Calculated properties

the transition state of the gas-phase oxidative addition Ru(C6H6) + HF → RuH(C6H6)F, triplet path
functional: ωB97X-D3(BJ)
distance between the F and H atoms of the bond being broken: 1.33 Å
Mayer bond order of the breaking F–H bond: 0.31
bond-forming Ru···F distance: 2.14 Å
Mayer bond order of the forming Ru-F bond: 0.40
bond-forming Ru···H distance: 1.63 Å
Mayer bond order of the forming Ru-H bond: 0.60